{"formula": "Ta₂HfN", "sg": "P4/nmm", "xc": "the Boltzmann equation for a metal (on r2SCAN's electron-phonon coupling, with PBEsol's spin-orbit correction)", "electron MFP at 300 K [nm]": 3.5, "resistivity due to electron-phonon scattering at 300 K [μΩ-cm]": 37.66, "r2SCAN resistivity of a square wire of width 8 nm at 300 K, including any spin-orbit correction [μΩ-cm]": 43.8, "Drude momentum relaxation time of electrons at 300 K in r2SCAN, with any spin-orbit coupling correction included [fs]": 6.7, "ratio of worst-direction to best-direction resistivity in r2SCAN, after any SOC correction": 1.83, "r2SCAN electron-phonon resistivity at 300 K in the lowest-resistivity direction, including any SOC correction [μΩ-cm]": 31.98}
{"formula": "WTa₃", "sg": "Immm", "xc": "the Boltzmann equation for a metal (on r2SCAN's electron-phonon coupling, with PBEsol's spin-orbit correction)", "electron MFP at 300 K [nm]": 6.0, "resistivity due to electron-phonon scattering at 300 K [μΩ-cm]": 13.13, "r2SCAN resistivity of a square wire of width 8 nm at 300 K, including any spin-orbit correction [μΩ-cm]": 15.3, "Drude momentum relaxation time of electrons at 300 K in r2SCAN, with any spin-orbit coupling correction included [fs]": 8.8, "ratio of worst-direction to best-direction resistivity in r2SCAN, after any SOC correction": 2.04, "r2SCAN electron-phonon resistivity at 300 K in the lowest-resistivity direction, including any SOC correction [μΩ-cm]": 9.60}
{"formula": "211 MAX phase AlNb₂C", "xc": "phonons alone in PBEsol, at 300 K", "electron MFP at 300 K [nm]": 8.8}
{"formula": "Pd₄Ba₃As₄", "sg": "C2/m", "xc": "phonons alone in PBEsol, at 300 K", "electron MFP at 300 K [nm]": 2.3}
{"formula": "Zr₂YN₃", "sg": "P3̄m1", "xc": "phonons alone in PBEsol, at 300 K", "electron MFP at 300 K [nm]": 7.5}
{"formula": "hcp Ag", "xc": "phonons alone in r2SCAN, at 300 K", "electron MFP at 300 K [nm]": 45.1, "phonon contribution to the electrical resistivity at 300 K at the r2SCAN level, with any spin-orbit coupling (SOC) correction included [μΩ-cm]": 1.95}
{"formula": "Nb₃SiC", "sg": "Cmcm", "xc": "phonons alone in PBEsol, at 300 K", "electron MFP at 300 K [nm]": 5.1}
{"formula": "KBi2", "sg": "Fd-3m", "xc": "phonons alone in PBEsol, at 300 K", "electron MFP at 300 K [nm]": 5.5}
{"formula": "Au₅Pt₄", "sg": "I4/mmm", "xc": "the Boltzmann equation for a metal (on r2SCAN's electron-phonon coupling, with PBEsol's spin-orbit correction)", "electron MFP at 300 K [nm]": 15.9, "resistivity due to electron-phonon scattering at 300 K [μΩ-cm]": 7.73, "r2SCAN resistivity of a square wire of width 8 nm at 300 K, including any spin-orbit correction [μΩ-cm]": 21.2, "Drude momentum relaxation time of electrons at 300 K in r2SCAN, with any spin-orbit coupling correction included [fs]": 24.0, "ratio of worst-direction to best-direction resistivity in r2SCAN, after any SOC correction": 1.14, "r2SCAN electron-phonon resistivity at 300 K in the lowest-resistivity direction, including any SOC correction [μΩ-cm]": 7.12}
{"formula": "Cu₂PdSc₂", "sg": "I4/mmm", "xc": "phonons alone in PBEsol, at 300 K", "electron MFP at 300 K [nm]": 10.3}
{"formula": "AgBr₂", "sg": "C2/m", "xc": "phonons alone in PBEsol, at 300 K", "electron MFP at 300 K [nm]": 2.7}
{"formula": "InNb₂C MAX phase", "xc": "phonons alone in PBEsol, at 300 K", "electron MFP at 300 K [nm]": 7.6}
{"formula": "Nb₅Se₄", "sg": "I4/m", "xc": "phonons alone in PBEsol, at 300 K", "electron MFP at 300 K [nm]": 3.4}
{"formula": "Hf₃ScSi₄", "sg": "Pm", "xc": "the Boltzmann equation for a metal (on r2SCAN's electron-phonon coupling, with PBEsol's spin-orbit correction)", "electron MFP at 300 K [nm]": 7.2, "resistivity due to electron-phonon scattering at 300 K [μΩ-cm]": 35.37, "r2SCAN resistivity of a square wire of width 8 nm at 300 K, including any spin-orbit correction [μΩ-cm]": 58.9, "Drude momentum relaxation time of electrons at 300 K in r2SCAN, with any spin-orbit coupling correction included [fs]": 15.3, "ratio of worst-direction to best-direction resistivity in r2SCAN, after any SOC correction": 1.50, "r2SCAN electron-phonon resistivity at 300 K in the lowest-resistivity direction, including any SOC correction [μΩ-cm]": 30.67}
{"formula": "PdCa₂Ge₃", "sg": "P6/mmm", "xc": "phonons alone in PBEsol, at 300 K", "electron MFP at 300 K [nm]": 10.3}
{"formula": "rock-salt HfN", "sg": "Fm-3m", "xc": "phonons alone in PBEsol, at 300 K", "electron MFP at 300 K [nm]": 6.1}